First-principles data

Within DFT (LDA), zirconium disilicide in Cmcm, #63 (ε_biax = +0.5% in the (001) plane) is found to have a mean density of states in a window of roughly ±0.2 eV centred on EF of 0.233 states/eV per atom.
Within DFT-PBE, Ta4Nb4SiCN4 in C222 (-4.5% biaxial strain in the (001) plane) is found to have a mean density of states in a window of roughly ±0.4 eV centred on EF of 0.390 states/eV per atom.
Within DFT-PBEsol, Ni4AgCuBi2 in Pm, #6 is found to have a V/N of 16 A^3/atom.
Within SevenNet-0 (machine-learned potential), titanium orthosilicate in Fmmm, #69 is found to have a V/N of 22 A^3/atom.